Computed values

Fe2Ge2Y [#139], (100) surface plane, thickness t = 5.9 Å by optB88-vdW → electronic DOS in a window of about ±0.2 eV centered on the Fermi energy 0.780 states/eV per atom, spin polarization around the Fermi energy -16.07 %, largest local magnetic moment (spin contribution) 1.868 μ_B